First-principles data

ωB97X-D3(BJ) predicts that gaseous Ag(PMe3)⁻ (singlet, in loosely held pieces, anion of: (trimethylphosphine)silver) has a net Hirshfeld charge on the Ag atom of -0.82 e.
ωB97X-D3(BJ) gives gaseous AgCl(C2H4) (name: chloro(ethylene)silver) a net Hirshfeld charge on the Ag atom of 0.34 e, a net Hirshfeld charge on the Cl atom of -0.45 e and a Hirshfeld partial charge on the coordinated ethylene of 0.11 e.